crystal & space group & theory & volume [Å³/atom] \\
\hline
Fe$_{3}$In & Pm$\bar{3}$n & r2SCAN & 14.1 \\